Computed values

* BiRh(SeO3)3 [P212121]: r²SCAN shifted to the HSE06 gap n (E ∥ a, λ = 589 nm) 2.10, refractive index along the b axis at 589 nm 2.14, refractive index for 589 nm light polarised parallel to the c-axis 2.08
* BaHf(PO4)2 [P-3m1]: r²SCAN shifted to the HSE06 gap ordinary-ray index of refraction at a wavelength of 589 nm 1.67, refractive index for 589 nm light polarised parallel to the c-axis 1.70
* FrRb3I4 [Cmmm]: r²SCAN shifted to the HSE06 gap + SOC n (E ∥ a, λ = 589 nm) 1.75, refractive index along the b axis at 589 nm 1.75, refractive index for 589 nm light polarised parallel to the c-axis 1.74
* Tl2PdF6 [P-3m1]: r²SCAN shifted to the HSE06 gap ordinary-ray index of refraction at a wavelength of 589 nm 2.13, refractive index for 589 nm light polarised parallel to the c-axis 2.23
* BaGeSe3 [Cmce]: r²SCAN+rVV10 shifted to the HSE06 gap n (E ∥ a, λ = 589 nm) 4.31, refractive index along the b axis at 589 nm 2.58, refractive index for 589 nm light polarised parallel to the c-axis 2.61
* Sr2NiV11O22 [Pm]: r²SCAN+U shifted to the HSE06 gap refractive index at 589 nm in a direction 7° from the a axis 2.52, refractive index along the b axis at 589 nm 2.69, refractive index at 589 nm nearly normal to the ab plane 3.25
* CdGaSbTe [R3m]: r²SCAN+rVV10 shifted to the HSE06 gap ordinary-ray index of refraction at a wavelength of 589 nm 3.84, refractive index for 589 nm light polarised parallel to the c-axis 3.91
* tetragonal Na3PO4: r²SCAN shifted to the HSE06 gap ordinary-ray index of refraction at a wavelength of 589 nm 1.52, refractive index for 589 nm light polarised parallel to the c-axis 1.53; vs experimental value: refractive index 1.508 (at 589 nm, greatest principal value), refractive index 1.499 (at 589 nm, middle principal value)
* PbCu2O2 [C2/c]: r²SCAN shifted to the HSE06 gap n(589 nm) at 29° from c 2.88, refractive index at 589 nm in a direction 13° from the a axis 3.00, refractive index along the b axis at 589 nm 3.08
* stannite-type CuZn2InS4: r²SCAN shifted to the HSE06 gap ordinary-ray index of refraction at a wavelength of 589 nm 2.75, refractive index for 589 nm light polarised parallel to the c-axis 2.66
* C7H8Cl2O4 [C2]: r²SCAN+rVV10 shifted to the HSE06 gap RI (λ = 589 nm, ⊥ ab plane) 1.54, n (E ∥ a, λ = 589 nm) 1.61, refractive index along the b axis at 589 nm 1.76
* YScSe3 [C2]: r²SCAN+rVV10 shifted to the HSE06 gap refractive index at 589 nm in a direction 26° from the a axis 3.04, refractive index along the b axis at 589 nm 3.07, n(589 nm) at 46° from c 3.16